Simulation summary

formula & case & theory & remark & result \\
\hline
polar orthorhombic ZrO2 (space group Pca2₁) & +1% biaxially strained (111) film, homogeneous polarization reversal by polar/spacer layer interchange & r2SCAN+rVV10 & not checked against measurements & activation barrier for ferroelectric switching 38.3 meV per formula unit; Ps = ΔP/2 along the c axis 51.1 μC/cm2; Ps along the film normal 29.4 μC/cm2 \\
dimerized Si(100)-(2×1) slab with one Si–OH and one Si–H bond per dimer (all Si–OH on the same side of the row) & band of the Hf-N stretch of N bonded to two C and Hf (mixed with the rock of CH3 bonded to N; 3 modes per cell) at the reacting site after the step O-H* + Hf(NEtMe)4 → O-Hf(NEtMe)3* + HNEtMe, lateral cell size 1.2 nm² & PBEsol & the product may have lower forms & average bond length for the stretching mode 2.036 Å \\
phosphorus-doped oxide (PSG) with 1 P per 8 Si (Si32P4O74 cell) & reaction Si-O + H2 → Si-H + H-O of one molecule with one Si-O bond, in the transition-state structure for one 1.63 Å bond of the attacked SiO4 unit, selected for a low-energy TS, the leaving O bridging 2 Si at an angle of 127° & r2SCAN+rVV10 & the glass is a bond-switching model & imaginary-mode wavenumber with the rest of the host held rigid 1118 1/cm; d(Si–O) between the attacked and leaving atoms 1.86 Å; distance between the attacked Si and the attacking H of the molecule 1.66 Å; d(H_attacking–H_transferred) 1.03 Å; distance between the leaving-group oxygen and the transferring hydrogen 1.21 Å \\
amorphous SiO2 with 4.1 OH per nm² & reaction [C2H2N3]* + MoCl5 → Cl* + [C2H2N3]MoCl4 at a full inhibitor layer of 1,2,4-triazole (bound by triazole + OH* → C2H2N3* + H2O; 3.4 per nm²), 1.45 nm² cell & optB88-vdW//r2SCAN+rVV10 & not checked against measurements; one patch of a glass that a learned potential made; the slab has a lower form & transition-state energy relative to the separated reactants -0.37 eV; surface reaction barrier starting from the adsorbed state 1.19 eV; energy change of reaction from isolated reactants to adsorbed products -0.68 eV; energy of the separated products relative to the separated reactants 0.39 eV \\
oxygen interstitial (O_i) in a-In-Ga-Zn-O with In:Ga:Zn = 3:1:1 & site relaxing to a peroxide at q = 0, d(O–Ga) = 2.08 Å and d(O–In) = 2.11 Å on the first O, d(O–In) = 2.18, 2.24, 2.43 Å on the second & HSE06 (relaxed in HSE06) & a learned potential made the glass; not checked against measurements, and a related check on crystals missed; the RPA puts such levels lower in energy; one site in one model & (0/2−) level's depth below the conduction band minimum 0.96 eV \\
reaction [VO2(H2O)4]⁺ + H2O2 ⇌ [VO(O2)(H2O)4]⁺ + H2O in aqueous solution & ligand, in any protonation state: peroxide & r2SCAN-D4/SMD//B3LYP-D4 with no outer waters & not checked against measurements, and ωB97M-V/SMD's mean absolute error on binding constants is 8.1 log units & common logarithm of the reaction equilibrium constant at 25 °C 9.1 \\
hexagonal GaN & Ag interstitial defect (Ag_i), charge-state-specific ground-state geometry & HSE06 & not checked against measurements & ΔEf (q = +2, EF = E_VBM) at a hydrostatic volume change ΔV/V0 = -1.5% 384 meV; ΔEf (q = +2, EF = E_VBM) at a hydrostatic volume change ΔV/V0 = +1.5% -371 meV; strain-induced shift in formation energy under -2% in-plane biaxial strain on (001), q = +2, EF = E_VBM 794 meV; strain-induced shift in formation energy under +2% in-plane biaxial strain on (001), q = +2, EF = E_VBM -509 meV; formation energy at -1% strain under [100] uniaxial stress relative to the unstrained crystal, charge state +2, energetically most favourable orientation, Fermi level at the valence band maximum 200 meV; formation energy at +1% strain under [100] uniaxial stress relative to the unstrained crystal, charge state +2, energetically most favourable orientation, Fermi level at the valence band maximum -67 meV \\
intralayer Ni interstitial in free-standing monolayer 1T-PtSe2 & - & HSE06 & a charge is only barely stable & preferred charge state when the Fermi level lies at the middle of the band gap 0.00 e; most positive thermodynamically stable charge 1 e; minimum stable charge state -1 e \\
substrate-free film of 19 cation planes cut parallel to (210) from a halite-type MgO crystal (Fm-3m) & without adsorbed species & r2SCAN+rVV10 & this method missed its lab check & surface relaxation of the metal-layer spacing d_7,8 compared with the bulk crystal (first layer outermost, mean of both surfaces) 0.0 %; surface relaxation of the metal-layer spacing d_8,9 compared with the bulk crystal (first layer outermost, mean of both surfaces) -0.3 %; surface relaxation of the metal-layer spacing d_9,10 compared with the bulk crystal (first layer outermost, mean of both surfaces) 0.1 % \\
SbO2Br → SbO2 + Br (gas phase) & - & PBE0-D3(BJ)//ωB97X-D3(BJ) & not checked against measurements & 0 K bond dissociation energy 2.02 eV \\
clean (111) surface of copper in comparison with amorphous SiO2 bearing 4.1 OH per square nanometer & initial uptake of MoOCl4 with no inhibitor, 10 Pa precursor partial pressure & transition-state theory on rev-vdW-DF2//r2SCAN+rVV10 (no better than guessing on published processes) & this method missed its lab check on sticking probabilities; first steps on ideal surfaces, not a film's selectivity; one patch of a glass that a learned potential made; the slab has a lower form; this approach missed its lab check on selectivity; uptake on Cu(111) may be too high & lg of the substrate-to-substrate uptake rate ratio, Cu(111) divided by SiO2, T = 250 °C 2.3; lg of the substrate-to-substrate uptake rate ratio, Cu(111) divided by SiO2, T = 400 °C 2.1 \\
F on O's site in amorphous In-Ga-Zn oxide (In:Ga:Zn = 3:2:1) & at an O site originally bonded to Ga at 1.85 Å, Ga at 1.88 Å, In at 2.20 Å & HSE06 (relaxed in HSE06) & a learned potential made the glass; not checked against measurements; one site in one model & (+/−) level's depth below the conduction band minimum -1.06 eV \\
short-circuited Rh(001)/BaTiO3(001)/Rh(001) capacitor with a tetragonal P4mm film & 17 cation planes thick, ending in BaO, fcc Rh strained to fit the film, abrupt single-domain model, at the interface that the polarization points away from & r2SCAN+rVV10 & not checked against measurements & number of contacts per unit area between film O and electrode Rh atoms 6.4 per nm²; d_min(O_film–Rh_electrode) 2.08 Å; average O(film)–Rh(electrode) contact distance 2.08 Å; number of contacts per unit area between film Ba and electrode Rh atoms 31.8 per nm²; d_min(Ba_film–Rh_electrode) 2.78 Å; average Ba(film)–Rh(electrode) contact distance 3.54 Å \\
non-crystalline RuO2 skin on Ru(0001) carrying 3.8 OH groups per nm² (native oxide of ruthenium, modelled) & reaction [C4H9S]* + Ru(tmm)(CO)3 → [C4H9S]Ru(tmm)(CO)2* + CO (Ru(tmm)(CO)3 = tricarbonyl(trimethylenemethane)ruthenium) at a full inhibitor layer of butanethiol (bound by BuSH + OH* → C4H9S* + H2O; 3.8 per nm²), 1.57 nm² slab cell, gas phase at 10 Pa & transition-state theory on rev-vdW-DF2//r2SCAN+rVV10 & not checked against measurements; its electronic state is in doubt; one patch of a glass that a learned potential made; with estimated vibrations & log10 of net reaction events per site per second at 150 °C, disregarding competing reactions -18.5; log10 of net reaction events per site per second at 250 °C, disregarding competing reactions -15.2; log10 of net reaction events per site per second at 350 °C, disregarding competing reactions -12.9 \\
bare TiN(100) & surface Ti atom (bonded to 5 N, and to N of the adsorbate; 0.1 Å below the adsorbate-free surface's top heavy atom) beside intact adsorbed SiMe3(NMe2), coverage 0.86 per nm² & RPBE ΔSCF on r2SCAN+rVV10 geometries & its lab check passed, but had no case like this & XPS chemical shift of Ti 2p3/2 from the substrate component 0.13 eV \\
a 5-layer stack of BN in Ab Bc Ab Ba Ac stacking & sites lettered from the bottom, anions in capitals & optB86b-vdW & not checked against measurements & atom-averaged electrostatic potential of layer 2 minus that of layer 1 (counting from the bottom) 156.8 mV; atom-averaged electrostatic potential of layer 3 minus that of layer 2 (counting from the bottom) -135.1 mV; atom-averaged electrostatic potential of layer 4 minus that of layer 3 (counting from the bottom) -1.1 mV; atom-averaged electrostatic potential of layer 5 minus that of layer 4 (counting from the bottom) 114.4 mV \\
methyl-terminated OSG (SiCOH) with Me/Si ≈ 0.67 (Si27C18O45H54 cell) & one CO2 molecule, lowest-energy interstitial site of one cell, centre 2.65 Å from the nearest pristine host atom, shortest contact with the host O···H 2.66 Å & r2SCAN+rVV10 & not checked against measurements; the glass is a bond-switching model & insertion energy (from the gas phase, negative when bound) -0.45 eV; ZPE term in the dissolution energy 0.03 eV \\
c-BP & H interstitial defect (H_i), [defect] = 1×10²⁰ cm⁻³, q = -1, ignoring scattering from mobile carriers & PBEsol (partly with r2SCAN force constants) + T-matrix and Boltzmann transport & the same calculation in r2SCAN missed its lab check on dopants that give free carriers; from a small supercell, whose images affect the defect strongly & phonon thermal conductivity degradation (T = 300 K) 35 %; defect-induced thermal resistivity at 300 K 1.1 m K/kW \\
tetragonal PbTiO3 with an oxygen vacancy at a 180° domain wall on the (100) plane & pseudomorphic to SrTiO3, q = +2, defect coordinates (0.5, 0.5, 0) referred to the non-polar parent structure, defect coverage of one per 65 Å² of wall, planar wall displacement & LDA on r2SCAN+rVV10 geometries & not checked against measurements; may not be converged with the cell's length & domain-wall motion barrier without the defect, for the same wall area 0.360 eV \\
amorphous In-Ga-Zn oxide (In:Ga:Zn = 5:1:6) & O atom (bonded to 2 In and 2 Zn at 2.01 to 2.32 Å), defect-free, quenched sample 2 & r2SCAN with semicore states & such values missed their lab check; a learned potential made the glass & ¹⁷O quadrupole coupling constant (C_Q) 1.96 MHz \\
otherwise clean Si0.5Ge0.5(001)-(2×1) coherently strained to Si (−2.0% strain) & reaction H* + H* → H2(g) (recombinative desorption) at neighbouring atoms of two dimers in one row (Si-H and Ge-H), 2.36 nm² slab cell & RPBE//r2SCAN+rVV10 & not checked against measurements; includes a rearrangement after desorption; one random arrangement of the alloy & desorption energy E_des (gaseous product) -0.32 eV \\
aqueous cleavage of the Ge-S bond of Ge(OH)3-SGeH3 (a cluster model of sulfur-passivated germanium) by HF with H3O⁺ & 3 extra explicit H2O, [preassociated etchant] = 1 M, associative mechanism & LC-ωPBE-D3(BJ)/SMD//B3LYP-D4 & this method missed its lab check & activation free energy at 25 °C (largest rise from the reactants or any earlier minimum) 71.5 kJ mol⁻¹; log10 of the pseudo-first-order Eyring rate constant per bond in s⁻¹ at 25 °C and 1 mol/L preassociated etchant 0.3 \\
GaHI → GaH + I (gas phase) & - & ωB97M-V//ωB97X-D3(BJ) & not checked against measurements & 0 K bond dissociation energy 1.57 eV \\
La-doped wurtzite GaN with La on 8.33% of cation sites & (0001) film, +3% epitaxial strain, one Ga44La4N48 SQS supercell & r2SCAN+rVV10 & - & mass density 5.947 g/cm^3; effective frequency of polar phonons polarized perpendicular to c 461 1/cm; effective polar-mode frequency along the c-axis 455 1/cm \\
Ge(110), with one H on each top Ge atom & band of the Ge-H stretch of GeH bonded to three Ge (12 modes per cell), 1.4 nm² cell & rev-vdW-DF2 & - & average bond length for the stretching mode 1.559 Å \\
gas-phase reaction AlCl3(NMe3) → AlCl3 + NMe3 & - & PBE0-D3(BJ) & this method missed its lab check & BDE at 298 K 181.2 kJ mol⁻¹; molar reaction entropy Δ_rS_m at 298 K and 1 bar 174 J/(mol K) \\
MnP-type NiSi (110) twin boundary with Mn in place of Ni & number of solute atoms per unit GB area = 1.47 nm⁻² & r²SCAN & the functionals differ on the solute's moment & Mn dopant magnetic moment 2.02 Bohr magnetons \\
surface reaction CH3C(C)CH2_ads → CH3C(C)CH_ads + H_ads on single-crystal Ni(111) & - & optB88-vdW//rev-vdW-DF2 & the same calculation in rev-vdW-DF2 missed its lab check & forward activation barrier from the adsorbed reactant 0.56 eV \\
the reaction AlH(CH3)2* → Al(CH3)2* + H* on Al/Ir-terminated IrAl(110) & - & harmonic transition-state theory on r2SCAN+rVV10//rev-vdW-DF2 & the same calculation in rev-vdW-DF2 missed its lab check on barriers; a bond is so stretched that an adsorbate may be little more than its pieces; it probably has a faster way to split & base-10 logarithm of the forward reaction rate constant in s⁻¹ at 200 °C 10.2; base-10 logarithm of the forward reaction rate constant in s⁻¹ at 300 °C 10.7; base-10 logarithm of the forward reaction rate constant in s⁻¹ at 400 °C 11.1 \\
Ru self-diffusion in bulk Ru & - & rev-vdW-DF2 & the same calculation in r2SCAN missed its lab check & Qd, including any defect formation 5.26 eV \\
RuHCl3* + H* -> RuCl3* + H2* step on the Al-terminated RuAl(100) slab & - & harmonic transition-state theory on RPBE//rev-vdW-DF2 & a stray imaginary mode, so a lower structure may lie near; a lower minimum lies just before the saddle; no saddle was found on the path & log10 of the forward rate coefficient in s⁻¹ per surface site at 200 °C, for unit coverages of the reactants 6.4; log10 of the forward rate coefficient in s⁻¹ per surface site at 300 °C, for unit coverages of the reactants 8.4; log10 of the forward rate coefficient in s⁻¹ per surface site at 400 °C, for unit coverages of the reactants 9.9 \\
gas-phase dissociative electron attachment e⁻ + (CH2SiH2)2 → C2H7Si2⁻ (SMILES [CH]1[SiH2]C[SiH2]1) + H & parent molecule: 1,3-disilacyclobutane & ωB97M-V//ωB97X-D3(BJ) & not checked against measurements & Eth (thermochemical, 0 K) 2.39 eV \\